Q: What does PBE give for the (100) surface of Al3P2As in Pmn21 (3.9 Å film)?
A: The electron affinity is 3.74 eV.

Task: estimate the optB88-vdW result for a 2D form of Ga5InTe6 in Cm (2-layer slab).
Answer: ionization energy 5.07 eV